DFT results

[r²SCAN] hexagonal WSe2 (tungsten(IV) selenide) (P-6m2, hexagonal) (remark: signs depend on the cell's orientation): second-order NLO tensor element d22 = -16.1 pm/V
[r²SCAN] tetragonal ordered MgTe0.5S0.5 (I-42d, tetragonal) (remark: signs depend on the cell's orientation): second-order NLO tensor element d14 = -4.06 pm/V
[r²SCAN] LiC5H3O2N4·2H2O (P1) (remark: signs depend on the cell's orientation): second-order NLO tensor element d31 = 0.48 pm/V, second-order NLO tensor element d16 = -0.39 pm/V, second-order NLO tensor element d32 = 0.27 pm/V, second-order NLO tensor element d13 = 0.14 pm/V
[r²SCAN] orthorhombic SnPb3Te4 (Pmn2_1, orthorhombic) (remark: signs depend on the cell's orientation): second-order NLO tensor element d33 = -419 pm/V, second-order NLO tensor element d32 = 12.6 pm/V, second-order NLO tensor element d31 = -2.37 pm/V
[r²SCAN] orthorhombic ZnCd2Se2S (Cmc2_1, orthorhombic) (remark: signs depend on the cell's orientation): second-order NLO tensor element d33 = -19.3 pm/V, second-order NLO tensor element d32 = 9.46 pm/V, second-order NLO tensor element d31 = 9.05 pm/V
[r²SCAN] orthorhombic Ag2SiTe3 (Cmc2_1, orthorhombic) (remark: signs depend on the cell's orientation): second-order NLO tensor element d33 = 248 pm/V, second-order NLO tensor element d31 = -114 pm/V, second-order NLO tensor element d32 = -93.3 pm/V
[r²SCAN] orthorhombic Ag2CaSiS4 (I222, orthorhombic) (remark: signs depend on the cell's orientation): second-order NLO tensor element d14 = -2.36 pm/V
[r²SCAN] orthorhombic CaTaO2N (calcium tantalum oxynitride) (Pmc2_1, orthorhombic) (remark: signs depend on the cell's orientation): second-order NLO tensor element d33 = -26.2 pm/V, second-order NLO tensor element d32 = -4.02 pm/V, second-order NLO tensor element d31 = -3.56 pm/V
[r²SCAN] cubic Al6Sr4O12Te (I-43m, cubic) (remark: signs depend on the cell's orientation): second-order NLO tensor element d14 = -1.12 pm/V
[r²SCAN] tetragonal ordered Ba0.5Sr0.5CuSeF (P4mm, tetragonal) (remark: signs depend on the cell's orientation): second-order NLO tensor element d31 = -5.38 pm/V, second-order NLO tensor element d33 = -0.10 pm/V
[r²SCAN] Zr2ON2 (P1) (remark: signs depend on the cell's orientation): second-order NLO tensor element d11 = -15.4 pm/V, second-order NLO tensor element d22 = -14.0 pm/V, second-order NLO tensor element d23 = 11.6 pm/V, second-order NLO tensor element d13 = 8.55 pm/V, second-order NLO tensor element d12 = 7.55 pm/V, second-order NLO tensor element d33 = 1.43 pm/V
[r²SCAN] monoclinic MgNa4Si2Se6 (C2, monoclinic) (remark: signs depend on the cell's orientation): second-order NLO tensor element d22 = -3.03 pm/V, second-order NLO tensor element d23 = 1.54 pm/V, second-order NLO tensor element d16 = 0.13 pm/V, second-order NLO tensor element d14 = 0.10 pm/V
[r²SCAN] beta-silver vanadium trioxide (Cm, monoclinic) (remark: signs depend on the cell's orientation): second-order NLO tensor element d33 = 6.94 pm/V, second-order NLO tensor element d32 = -5.37 pm/V, second-order NLO tensor element d11 = 2.48 pm/V, second-order NLO tensor element d31 = 1.29 pm/V, second-order NLO tensor element d13 = 0.75 pm/V, second-order NLO tensor element d12 = -0.74 pm/V
[r²SCAN] orthorhombic Bi2Sr2O5 (Ima2, orthorhombic) (remark: signs depend on the cell's orientation): second-order NLO tensor element d31 = -4.01 pm/V, second-order NLO tensor element d32 = -1.52 pm/V, second-order NLO tensor element d33 = 0.37 pm/V
[r²SCAN] orthorhombic VLiRb2O4 (Cmc2_1, orthorhombic) (remark: signs depend on the cell's orientation): second-order NLO tensor element d31 = 2.51 pm/V, second-order NLO tensor element d33 = -1.33 pm/V, second-order NLO tensor element d32 = -0.60 pm/V
[r²SCAN] Ca2Sn3O8 (P63mc) (remark: signs depend on the cell's orientation): second-order NLO tensor element d33 = -2.10 pm/V, second-order NLO tensor element d31 = 0.18 pm/V
[r²SCAN] orthorhombic ordered Hf0.5Ti0.5O2 (P2_12_12, orthorhombic) (remark: signs depend on the cell's orientation): second-order NLO tensor element d14 = -2.93 pm/V
[r²SCAN] MgZnTe2 (Pmn21) (remark: signs depend on the cell's orientation): second-order NLO tensor element d33 = -29.8 pm/V, second-order NLO tensor element d31 = 13.9 pm/V, second-order NLO tensor element d32 = 11.0 pm/V
[r²SCAN] tetragonal CaLa2S4 (calcium lanthanum sulphide) (I-42d, tetragonal) (remark: signs depend on the cell's orientation): second-order NLO tensor element d14 = 5.14 pm/V
[r²SCAN] orthorhombic MgAg2GeS4 (Pmn2_1, orthorhombic) (remark: signs depend on the cell's orientation): second-order NLO tensor element d33 = 15.8 pm/V, second-order NLO tensor element d32 = -5.49 pm/V, second-order NLO tensor element d31 = 1.07 pm/V
[r²SCAN] triclinic In2ZnTe3S (P1, triclinic) (remark: signs depend on the cell's orientation): second-order NLO tensor element d13 = -7.58 pm/V, second-order NLO tensor element d33 = -4.73 pm/V, second-order NLO tensor element d16 = 3.68 pm/V, second-order NLO tensor element d22 = 2.73 pm/V
[r²SCAN] Ca5(BO3)3F (Cm) (remark: signs depend on the cell's orientation): second-order NLO tensor element d12 = 0.91 pm/V, second-order NLO tensor element d31 = -0.75 pm/V, second-order NLO tensor element d32 = 0.62 pm/V, second-order NLO tensor element d11 = -0.39 pm/V, second-order NLO tensor element d13 = -0.14 pm/V, second-order NLO tensor element d33 = -0.02 pm/V
[r²SCAN] orthorhombic BaP10 (Cmc2_1, orthorhombic) (remark: signs depend on the cell's orientation): second-order NLO tensor element d33 = 29.6 pm/V, second-order NLO tensor element d32 = -11.5 pm/V, second-order NLO tensor element d31 = 8.75 pm/V
[r²SCAN] tetragonal ordered Ba0.5Sr0.5AgSF (P4mm, tetragonal) (remark: signs depend on the cell's orientation): second-order NLO tensor element d31 = -1.68 pm/V, second-order NLO tensor element d33 = -0.17 pm/V
[r²SCAN] tetragonal ordered Cd0.25Zn0.75Se (P-4m2, tetragonal) (remark: signs depend on the cell's orientation): second-order NLO tensor element d31 = -24.4 pm/V
[r²SCAN] tetragonal ZrSrBaO4 (I4mm, tetragonal) (remark: signs depend on the cell's orientation): second-order NLO tensor element d33 = -1.15 pm/V, second-order NLO tensor element d31 = 0.35 pm/V
[r²SCAN] Cu2GaAlS4 (I-4) (remark: signs depend on the cell's orientation): second-order NLO tensor element d31 = -2.72 pm/V, second-order NLO tensor element d14 = 2.07 pm/V
[r²SCAN] trigonal ordered Mg0.5Zn0.5O (P3m1, trigonal) (remark: signs depend on the cell's orientation): second-order NLO tensor element d33 = 6.90 pm/V, second-order NLO tensor element d31 = -2.50 pm/V, second-order NLO tensor element d22 = 1.64 pm/V
[r²SCAN] tetragonal AlZnBS4 (I-4, tetragonal) (remark: signs depend on the cell's orientation): second-order NLO tensor element d14 = -7.87 pm/V, second-order NLO tensor element d31 = -0.48 pm/V
[r²SCAN] chalcopyrite CdSiAs2 (I-42d) (remark: signs depend on the cell's orientation): second-order NLO tensor element d14 = 130 pm/V
[r²SCAN] hexagonal MoSe2 (molybdenum(IV) selenide) (P-6m2, hexagonal) (remark: signs depend on the cell's orientation): second-order NLO tensor element d22 = 4.46 pm/V
[r²SCAN] triclinic Ti11Ba4O26 (P1, triclinic) (remark: signs depend on the cell's orientation): second-order NLO tensor element d13 = -0.44 pm/V, second-order NLO tensor element d23 = -0.43 pm/V, second-order NLO tensor element d12 = -0.27 pm/V, second-order NLO tensor element d14 = 0.05 pm/V